{"compound": "gaseous Co(SiH3)(CO)2", "method": "r2SCAN-D4//ωB97X-D3(BJ)", "remark": "a ground state's spin is unsure", "energy of the singlet relative to the triplet [kJ/mol]": -18.6}
{"compound": "HCl adsorbed on α-cristobalite SiO2(101) with 4.9 Cl per nm²", "system": "adsorbed as the whole molecule, 0.61 per square nanometre", "method": "HSE06-D3//r2SCAN+rVV10", "remark": "not checked against measurements", "adsorption energy (negative if bound) [eV]": -0.20}
{"compound": "Si(100)-(2×1), with one H on each dimer atom", "system": "reaction Si-H* + Ru(tmm)(CO)3 → Si-Ru(CO)3(tmm·H)* (Ru(tmm)(CO)3 = tricarbonyl(trimethylenemethane)ruthenium), 1.18 nm² cell, gas at 10 Pa", "method": "transition-state theory on ωB97M-V//r2SCAN+rVV10", "remark": "r2SCAN+rVV10 missed its lab check on sticking probabilities; from a constrained structure, not a true saddle; the product can fall back, so it assumes a further step that takes 1 s; with estimated vibrations", "log10 of the net rate per site in s⁻¹, ignoring competing reactions (150 °C)": -16.2, "log10 of the net rate per site in s⁻¹, ignoring competing reactions (250 °C)": -13.0, "log10 of the net rate per site in s⁻¹, ignoring competing reactions (350 °C)": -10.7, "log10 of the net rate per site in s⁻¹, ignoring competing reactions (450 °C)": -9.2}
{"compound": "polar o-HfO2 with 6.25% of the cations replaced by La and 1.56% of the O sites left vacant as compensation", "system": "(111) growth plane, +2% biaxial strain, disorder represented by a single quasi-random Hf30La2O63 supercell", "method": "DFT (LDA)", "remark": "not checked against measurements", "lattice constant a [Å]": 5.251, "lattice constant b [Å]": 5.045, "lattice constant c [Å]": 5.075}
{"compound": "SiH3OC(CH3)(CHC(CH3)(O))* → SiH2OC(CH3)(CHC(CH3)(O))* + H* on the Si-terminated PtSi(011) surface (b < a < c)", "method": "harmonic transition-state theory on r2SCAN+rVV10//rev-vdW-DF2", "remark": "the same calculation in rev-vdW-DF2 missed its lab check on barriers", "log10 of the backward rate constant in s⁻¹ (300 °C, per site at unit coverages)": 1.3, "log10 of the reaction probability per collision from the gas (300 °C)": 0.0}
{"compound": "scission of surface-bound CCC into surface-bound C2 and a carbon adatom on Ir(111)", "method": "RPBE//rev-vdW-DF2", "activation barrier from the adsorbed reactant [eV]": 1.01}
{"compound": "bare Mo(110) surface", "system": "reaction [C6H5N]H* + GaMe3 → [C6H5N]GaMe2* + CH4 (GaMe3 = trimethylgallium) at a full inhibitor layer of aniline (bound by aniline → C6H6N* + ½ H2; 2.6 per nm²), 1.54 nm² supercell, gas pressure 10 Pa", "method": "transition-state theory on rev-vdW-DF2//r2SCAN+rVV10", "remark": "not checked against measurements; with estimated vibrations", "Arrhenius activation energy of the reaction from the adsorbed state (250 °C) [eV]": 1.42, "log10 of the rate constant of the reaction from the adsorbed state in s⁻¹ (250 °C)": -2.9, "log10 of the reverse rate constant in s⁻¹ (250 °C)": -2.7, "log10 of the reaction probability per collision (250 °C)": -14.3}
{"compound": "hydroxylated ZrO2(-111) in the monoclinic phase, with 4.5 bridging OH/nm²", "system": "reaction HfCp2Me2 → Hf(C5H5)2Me* + Me* (HfCp2Me2 = bis(cyclopentadienyl)dimethylhafnium), 1.33 nm² supercell, gas pressure 10 Pa", "method": "transition-state theory on ωB97M-V//r2SCAN+rVV10", "remark": "r2SCAN+rVV10 missed its lab check on sticking probabilities; a lower path may exist; includes a rearrangement of the surface; with estimated vibrations", "log10 of the rate constant of the reaction from the adsorbed state in s⁻¹ (250 °C)": 7.0}
{"compound": "a-InGaZnO4:H_i", "system": "N = 168 atoms, sample 8", "method": "DFT-HSE06", "remark": "a learned potential made the glass; not checked against measurements; the RPA puts such levels lower in energy", "transition level below conduction band (+1/-1, between each charge's most stable site, counting only the hydride at -1) [eV]": -0.90, "transition level below conduction band (+1/-1, between each charge's most stable site) [eV]": -0.65}
{"compound": "Rh(Me-amd)(CO)2 adsorbed on Al/Rh-terminated RhAl(110)", "system": "Me-amd: N,N'-dimethylacetamidinate", "method": "RPBE//rev-vdW-DF2", "remark": "the same calculation in rev-vdW-DF2 missed its lab check", "adsorption energy (negative if bound) [eV]": -1.01, "formation energy (against Rh(s), CH4(g), NH3(g), H2O(g) and H2(g)) [eV]": 8.81}
{"compound": "HCO adsorbed on Rh(111) precovered with 9.9 CO per nm²", "system": "1.01 nm² cell", "method": "r2SCAN+rVV10//rev-vdW-DF2", "remark": "the same calculation in rev-vdW-DF2 missed its lab check on clean surfaces; the slab's lower magnetic state isn't used", "formation energy (against CH4(g), H2O(g) and H2(g)) [eV]": 1.63}
{"compound": "bare Cu(111) surface", "system": "reaction CH3S* + H2O → MeSH + OH* at a full inhibitor layer of methanethiol (bound by MeSH → CH3S* + ½ H2; 6.1 per nm²), 1.48 nm² of surface per supercell", "method": "r2SCAN+rVV10", "H-S distance at the transition state (a bond that the reaction forms) [Å]": 1.45, "O-H distance at the transition state (a bond that the reaction breaks) [Å]": 1.39, "S-Cu distance at the transition state (a bond that the reaction breaks, shorter of two) [Å]": 2.45, "S-Cu distance at the transition state (a bond that the reaction breaks, longer of two) [Å]": 3.58, "lower bound on the transition state's imaginary frequency [cm-1]": 155, "zero-point correction to the transition-state energy (relative to the separated reactants) [eV]": -0.03}